## Fe-Ga compound FeGa3 [P42/mnm]
r²SCAN results
electron Fröhlich coupling constant: 0.402
electron polaron binding energy: 14 meV
electron-polaron mass m_pol: 1.1 m0
Fröhlich coupling constant α for holes: 0.601
binding energy E_pol of a hole polaron: 21 meV
average LO phonon energy: 34 meV